DFT results

Within DD-RSH-CAM, substitutional bismuth on the aluminum site in rhombohedral AlF3 is found to have a distance from the Bi atom to its nearest neighbour, F (charge -2) of 2.11 Å, a displacement of the Bi atom from the lattice site (charge -2) of 0.90 Å, a distance from the Bi atom to its nearest neighbour, F (charge -4) of 2.40 Å and a displacement of the Bi atom from the lattice site (charge -4) of 1.22 Å.